DFT results

- orthorhombic ordered In₀.₈Ga₀.₂Te (#71), (010)-oriented surface, 12.3 Å thick: HSE06 work function 4.45 eV
- LaRhPtAl2 (P4/nmm), (100) surface, 6.5 Å film: PBEsol work function 3.92 eV
- orthorhombic SrPtCuAl₅ (#44), (010)-oriented surface, 7.3 Å thick: HSE06 work function 3.87 eV
- tetragonal LaRhNiSnSb (#129), (100)-oriented surface, 8.8 Å thick: r2SCAN work function 3.98 eV
- Ti3Mo2Al (P4/mmm), (110) surface, 9.1 Å film: LDA work function 4.77 eV
- AuCd-type MoPt, (110)-oriented surface, 5.8 Å thick: rMS-RPBEl work function 4.42 eV
- hexagonal MgSc₂N (#194), (112̄0)-oriented surface, 6.4 Å thick: r2SCAN work function 3.16 eV
- orthorhombic Au₂Ag (#63), (100)-oriented surface, 10.2 Å thick: OFR2 work function 4.67 eV
- monoclinic Zr₂Ta₂WC₅ (#12), (100)-oriented surface, 18.4 Å thick: PBEsol work function 4.30 eV
- orthorhombic CaZnAl (#44), (100)-oriented surface, 6.8 Å thick: PBEsol work function 3.59 eV
- Ru2AgCu3 (Amm2), (110) surface, 4.4 Å film: HSE06 work function 4.73 eV
- C54 TiGe₂ (#70), (001)-oriented surface, 8.7 Å thick: r2SCAN+rVV10 work function 4.14 eV
- tetragonal BaSr₂In₃ (#123), (101)-oriented surface, 7.7 Å thick: v2-sregTM work function 3.00 eV
- hexagonal HfN (#194), (112̄0)-oriented surface, 7.9 Å thick: PBEsol work function 3.63 eV; vs experiment: HfN (Fm-3m): work function = 3.7 eV
- ordered In₀.₅Ga₀.₅Bi, (110)-oriented film, thickness: approx. 13 Å, indexing: ordered cell, substitution: Sb for outermost Bi: PBEsol work function 4.17 eV
- trigonal Ti₃TaNb₂Ru₆ (#164), (101̄0)-oriented surface, 11.4 Å thick: PBEsol work function 3.95 eV
- Ti3W4 (R-3m), (0001) surface, 19.0 Å film: r2SCAN work function 4.50 eV
- ZrTa5C6 (Cmmm), (010) surface, 6.7 Å film: r2SCAN (remark: doubtful) work function 3.48 eV
- hexagonal Y₆AlSb₂ (#189), (101̄0)-oriented surface, 7.1 Å thick: HSE06 work function 3.03 eV
- hexagonal Y₂Rh₃Si (#194), (101̄0)-oriented surface, 4.7 Å thick: SG4 work function 3.16 eV
- tetragonal Pt₄Cu₃ (#139), (100)-oriented surface, 6.8 Å thick: HISS work function 4.78 eV
- orthorhombic Rh₃Ga (#59), (100)-oriented surface, 4.4 Å thick: PBEsol work function 4.94 eV
- hexagonal BaPdP (#187), (112̄0)-oriented surface, 8.3 Å thick: r2SCAN work function 3.02 eV
- hexagonal ZrMn₆Ge₆ (#191), (101̄1)-oriented surface, 7.7 Å thick: PBEsol work function 4.59 eV
- beta-Cr2N (P-31m), (10-10) surface, 16.3 Å film: HSE12s work function 4.49 eV; vs experiment: Cr2N (P-31m): work function = 3.45 eV (film, 298 K, ion-plasma coating on steel, glow-discharge cleaned, contact potential difference)
- Ca4PdAg (P4/mcc), (110) surface, 10.4 Å film: r2SCAN work function 2.81 eV
- HfTaSi (P4/nmm), (100) surface, 11.3 Å film: r2SCAN work function 4.23 eV
- monoclinic Cu₂SiTe₃ (#9), (010)-oriented surface, 6.2 Å thick: HISS (remark: doubtful) work function 5.62 eV
- tetragonal Hf₄IrAs (#124), (101)-oriented surface, 8.4 Å thick: PBEsol (remark: doubtful: the differences between the cells may be largely numerical noise or rounding) work function 3.85 eV
- Ru3Co2Ni (P3m1), (11-20) surface, 3.9 Å film: PBEsol work function 4.55 eV
- tetragonal WTiO₄ (#109), (110)-oriented surface, 4.7 Å thick: r2SCAN work function 4.92 eV
- rhombohedral BaLa₂Co (#160), (112̄0)-oriented surface, 4.1 Å thick: vdW-DF-cx work function 1.47 eV